## α-cristobalite SiO2(101) surface with 4.9 single silanol groups per nm², surface O atom (bonded to Si, and to Hf of the adsorbate; 0.3 Å below the adsorbate-free surface's top heavy atom) beside the adsorbed product of the step O-Hf(C5H5)(NMe2)2* → O-Hf(C5H5)(NMeCH2)* + HNMe2 (earlier: HfCp(NMe2)3 binds at O-H and loses NMe2 as HNMe2), 0.61 nm⁻² coverage
r2SCAN ΔSCF on r2SCAN+rVV10 geometries results
remark: its lab check passed, but had no case like this; the product may have lower forms
oxygen 1s ionisation energy referred to the adsorbate-free surface's vacuum level after calibration against a single measured line: 536.49 eV
EB(O 1s) − EB(substrate O 1s): -1.48 eV
O 1s BE shift from the substrate line (initial-state part only): -0.83 eV
O 1s core-level shift from the substrate line (final-state part only): -0.65 eV